HSE06 predicts that the Ga_Si substitutional defect near the amorphous SiO2–amorphous InGaZnO4 interface, model 2 (4-coordinated site (all O) in amorphous SiO2, 1.6 Å away from interface 1) (remark: one site in one model; shallow levels aren't counted) has a stable charge across the gap of amorphous InGaZnO4 of -1 e.
r²SCAN gives Ga-site W near the a-HfO2/a-InGaZnO4 interface (at a depth of 1.4 Å in amorphous InGaZnO4 from interface 1) (remark: one site in one model; shallow levels aren't counted; includes a wider rearrangement of the stack) a stable charge across the gap of amorphous InGaZnO4 of 3 e.